Calculated properties

1. La2Ir4CuAs3 in P-4m2: r²SCAN interband ε2 (0.5 eV) 18, interband ε2 (0.75 eV) 20, interband ε2 (1 eV) 26, interband ε2 (1.25 eV) 26, interband ε2 (1.5 eV) 24, interband ε2 (2 eV) 20
2. Ta-Mo compound Ta₁₃Mo₃ in Amm2, No. 38: r²SCAN interband ε2 (0.5 eV) 72, interband ε2 (0.75 eV) 33, interband ε2 (1 eV) 15, interband ε2 (1.25 eV) 12, interband ε2 (1.5 eV) 12, interband ε2 (2 eV) 15
3. copper platinum selenide (Cu₂PtSe₄) in Imma, No. 74: r²SCAN interband ε2 (3 eV) 8.5, interband ε2 (5 eV) 5.0
4. Mg-Ni-Pd compound Mg₂NiPd in Fm3̄m, No. 225: r²SCAN interband ε2 (3 eV) 8.6, interband ε2 (5 eV) 3.6
5. lanthanum nickel telluride (La₅Ni₂Te) in I4/mcm, No. 140: r²SCAN interband ε2 (0.5 eV) 90, interband ε2 (0.75 eV) 52, interband ε2 (1 eV) 38, interband ε2 (1.25 eV) 32, interband ε2 (1.5 eV) 21, interband ε2 (2 eV) 15
6. platinum arsenide (Pt₃As₂) in Ibam, No. 72: r²SCAN interband ε2 (0.5 eV) 50, interband ε2 (0.75 eV) 47, interband ε2 (1 eV) 46, interband ε2 (1.25 eV) 42, interband ε2 (1.5 eV) 33, interband ε2 (2 eV) 19
7. Ca-Mg compound CaMg₁₂ in I4/mmm, No. 139: r²SCAN interband ε2 (3 eV) 3.2, interband ε2 (5 eV) 0.88
8. CaIrO3 in P6322: r²SCAN interband ε2 (3 eV) 1.4, interband ε2 (5 eV) 1.4